* Co$_6$Al$_5$Ga$_3$ (No. 6), Pm ordering, 42% unlike pairs: PBEsol ΔH$_f$ -0.43 eV/atom
* In$_2$Ga$_3$P$_5$ (No. 8), uniaxially strained by -2.4% along [010]: HSE06 cell volume per atom 22.1 A^3/atom